Task: estimate the HSE06 result for Al on Si's site next to interstitial H in HfSiO4 in I41/amd (charge +1, spin 1/2, about C1 symmetry, nucleus: Hf with 8 O at 2.05 to 2.31 Å, 2.2 Å from the atom with the most spin) (remark: the isotropic part lacks core polarization).
Answer: isotropic ¹⁷⁷Hf hyperfine coupling a -13.8 MHz and axial ¹⁷⁷Hf hyperfine coupling b (A∥ = a + 2b) -0.77 MHz

Task: estimate the PBEsol on HSE06 geometries result for La on Hf's site next to Nb on Hf's site in monoclinic HfO2 in P21/c (charge -1, spin 1/2, about C1 symmetry, nucleus: Hf with 7 O at 2.06 to 2.26 Å, 3.42 Å from the atom with the most spin) (remark: hardly checked against measurements for such a metal; the isotropic part lacks core polarization).
Answer: isotropic ¹⁷⁷Hf hyperfine coupling a 9.80 MHz and axial ¹⁷⁷Hf hyperfine coupling b (A∥ = a + 2b) 0.30 MHz

Q: What does HSE06 give for an Ag substitutional on Hf in ordered Hf₀.₅Zr₀.₅O₂ in Pc, #7 (polar orthorhombic phase, Hf and Zr in alternate (001) planes, charge +1, spin 1, about C1 symmetry, nucleus: Hf with 7 O at 2.03 to 2.24 Å, 2.24 Å from the atom with the most spin) (remark: hardly checked against measurements for such a metal; a lower, rearranged state exists; the isotropic part lacks core polarization)?
A: The isotropic ¹⁷⁷Hf hyperfine coupling a is -6.69 MHz and the axial ¹⁷⁷Hf hyperfine coupling b (A∥ = a + 2b) is -0.24 MHz.